Computed values

RPBE gives Pt impurity at the (112̄2) symmetric tilt boundary with [11̄00] tilt axis in hexagonal close-packed Ru (one solute atom per 0.95 nm²) (remark: the same calculation in r2SCAN missed its lab check) a segregation energy at the most stable site, relative to a substitutional site in bulk Ru (negative = favorable segregation) of -0.17 eV.
r2SCAN predicts that silver at the coincidence-lattice interface between Ru(0001) and the O-terminated (0001) face of α-quartz SiO₂ (substituting on the most compressed Ru site, one solute atom per 0.82 nm², matched at 13:4 surface cells, rotated by 13.9°, SiO2 strained by -0.9% and -0.9%) (remark: not checked against measurements; an idealized interface, with no sites tried inside the SiO2) has a dopant or impurity segregation energy, bulk Ru substitutional site as zero (negative if trapped) of -0.41 eV.
PBEsol gives vanadium at the coincidence-lattice interface of ruthenium (0001) with the titanium-terminated (111) face of TiN (one solute atom per 1.01 nm², matched at 16:13 surface cells, rotated by 13.9°, TiN strained by 0.3% and 0.3%) (remark: not checked against measurements; an idealized interface, with no sites tried inside the TiN) a segregation energy at the most stable site, relative to a substitutional site in bulk Ru (negative = favorable segregation) of -0.13 eV.
r2SCAN predicts that Zn dopant at the coincidence-matched Ru(0001)–Ti(0001) heterointerface (one solute atom per 1.01 nm², matched at 16:13 surface cells, rotated by 13.9°, Ti strained by 2.2% and 2.2%) (remark: not checked against measurements; an idealized interface, with no sites tried inside the Ti) has a segregation energy at the most stable site, relative to a substitutional site in bulk Ru (negative = favorable segregation) of -0.55 eV.
r2SCAN predicts that Fe at the coincidence interface of Ru(0001) with β-Si3N4(0001) (one solute atom per 1.58 nm², matched at 25:3 surface cells, rotated by 30°, Si3N4 strained by 2.6% and 2.6%) (remark: not checked against measurements; an idealized interface, with no sites tried inside the Si3N4) has a segregation energy at the most stable site, relative to a substitutional site in bulk Ru (negative = favorable segregation) of -0.63 eV.
r2SCAN predicts that F segregated to the coincidence interface between Ru(0001) and Si-terminated 3C-SiC(111) (substituting for Ru 0.3 Å from the interface plane, one solute atom per 0.76 nm², matched at 4:3 surface cells, rotated by 30°, SiC strained by 1.4% and 1.4%) (remark: not checked against measurements; an idealized interface, with no sites tried inside the SiC; the solute relaxes over 1 Å off that site) has a dopant or impurity segregation energy, bulk Ru substitutional site as zero (negative if trapped) of -3.04 eV.